Simulation summary

Compound	Space group	Case	Method	Remark	Result
BaIr4In6	I-42m	(100) slab, t_film = 10.5 Å	MS-PBEl	doubtful: it includes the strain energy of another functional's geometry	surface energy per unit area 1.29 J/m2
ZrNbSe4	P2/m	-	rVV10	without LO-TO splitting	highest Γ-point phonon frequency 262 cm⁻¹
Ir2Co3NiAl2	Pmmm	-	DFT (PBEsol)	-	volume per atom 12.1 Å³/atom
Al4In2PSb5	Aem2	-	AM05	doubtful: it includes the strain energy of another functional's geometry	E_form -0.13 eV atom⁻¹